* PbZnS2 (P3m1): HSE06@PBE computed smallest direct gap 2.127 eV
* Nb3V3SnGe (Pmm2): PET-OMat-S (machine-learned potential) lowest optical phonon at the zone centre (negative if imaginary) 97.26 cm⁻¹
* hexagonal Co3NiCu3Hg (No. 187), cell parameters taken from Co3NiCu3Zn: PBEsol mean distance to the nearest neighbour 2.427 Å, mean distance from the Hg site to its 12 nearest neighbours 2.522 Å
* rhombohedral BiAl3O6 (No. 146): PBEsol hole mass (harmonic mean over directions) 1.780 m_e